C8Br8O2Te2 (#2)
functional: r2SCAN+D3(BJ)
formation energy: 0.1 eV per atom